Tl3Ni2CoF9 (P-3m1) | r2SCAN+U | effective mass of electrons: 1.30 m0
O6 Sr1 Te1 V1 (P312, no. 149) | r²SCAN | effective mass of electrons: 16.00 m0
Bi2 Cl2 Se1 Te1 (P3m1, no. 156) | r2SCAN+rVV10 | effective mass of electrons: 0.40 m0
H3 Ni1 Rb1 (P6_3/mmc, no. 194) | r²SCAN | effective mass of electrons: 0.84 m0
LiBrCl4 (P-1) | r2SCAN+rVV10 | effective mass of electrons: 0.58 m0
F4 Li2 Pd1 (P2_1/c, no. 14) | r²SCAN | effective mass of electrons: 12.00 m0
P1 S4 Yb1 (I4_1/acd, no. 142) | r²SCAN | effective mass of electrons: 18.00 m0
Be1 H4 K2 (Pnma, no. 62) | r²SCAN | effective mass of electrons: 0.81 m0
Ga1 Mn1 Rh1 Ta1 (F-43m, no. 216) | r²SCAN | effective mass of electrons: 1.40 m0
Mn3 Nb1 Ni2 O24 P6 (P1, no. 1) | r2SCAN+U | effective mass of electrons: 2.10 m0
Na3Y3MnS8 (R-3m) | r²SCAN | effective mass of electrons: 1.10 m0
ZnS (P3m1) | HSE06 with spin–orbit coupling | effective mass of electrons: 0.22 m0 [measured: ZnS (hexagonal (C6v)): electron mass 0.28 m_e (single crystal)]
B2 O6 W1 (C2/m, no. 12) | r2SCAN+rVV10 | effective mass of electrons: 0.86 m0
TlSe-type InGaSe2 | HSE06 with spin–orbit coupling | effective mass of electrons: 0.32 m0
C10H10CoN4O4 (P2_1/c, no. 14) | r2SCAN+rVV10 | effective mass of electrons: 11.00 m0
C3H9Cl2CuNO2 (P2_1/c, no. 14) | r2SCAN+rVV10 | effective mass of electrons: 46.00 m0